DFT results

compound  space group  system  theory  result  experiment
ZrSi5N8  I-4  +1.5% biaxial strain in the (001) plane  optB86b-vdW  calculated energy band gap 3.40 eV  -
GaB₃N₂P₂  Pmm2  at 2 gigapascals  HSE  calculated direct gap Eg,dir 1.957 eV  -
2H-tungsten(IV) selenide  P6₃/mmc  (0001)-plane biaxial strain: -3.6%, cell clamped out of plane  PET-OMat-S+D3(BJ) (machine-learned potential)  lowest ω_opt(Γ) (< 0 if imaginary) 26.08 cm^-1  -
Li4BaN2  I41/amd  -  MACE-MPA-0 (machine-learned potential)  volume per atom 15.2 A^3/atom  -
wurtzite AlAs  P63mc  -  GGA-PBEsol  ε(0) 11.5  AlAs (zincblende, F-43m): static permittivity = 10.06
SrSn₂  P6/mmm  -  GGA-PBEsol  heat of formation -0.47 eV per atom  -
Mg₄GeSiO₈  P3m1  -  revPBE  volume per atom 11.5 A^3/atom  -
Pb₃ZrPtSe₇  I4mm  -  GGA-PBEsol  volumetric mass density 7.531 g/cc; average nearest-neighbour interatomic distance 2.621 Å; unit cell dimension a 4.982 Å; lattice constant c 25.95 Å; mean first-shell distance at the Se site 2.585 Å  -
ZrNbBSi  R3m  -  PET-OMat-S (machine-learned potential)  bulk modulus B 154 GPa  -
zirconium trisulphide  P2₁/m  biaxial ε∥ = +2%, (001) plane  MACE-MPA-0+D3(BJ) (machine-learned potential)  lowest ω_opt(Γ) (< 0 if imaginary) 58.34 cm^-1  -
Hf2N  P42/mnm  +2% uniaxial strain along [001]  GGA-PBE  near-Fermi-level density of states (DOS, window half-width ≈ 0.2 eV) 0.442 states/eV per atom; strain energy 6.508 meV per atom; uniaxial stress (+ tensile, − compressive) 6.683 GPa  -
BaZrAu4Al4  P4mm  -  GGA-PBE  unit cell dimension a 4.409 Å; lattice constant c 10.67 Å; volumetric mass density 9.004 g/cc; average nearest-neighbour interatomic distance 2.693 Å  -